{"compound": "clean TiN(100)", "system": "reaction RuCpEt(CO)2 → Ru(C5H5)(CO)2* + Et* (RuCpEt(CO)2 = dicarbonyl(cyclopentadienyl)(ethyl)ruthenium) at a full inhibitor layer of butanethiol (bound by BuSH → C4H9S* + ½ H2; 5.6 per nm²), less one molecule per cell,, 1.78 nm² surface unit cell", "method": "optB88-vdW//r2SCAN+rVV10", "remark": "not checked against measurements; from a constrained structure, not a true saddle; its electronic state is in doubt; the inhibitors move aside, over an unknown barrier; the reference layer relaxed to a lower form", "ETS − EIS, with the adsorbed state as initial state (IS) [eV]": 3.97}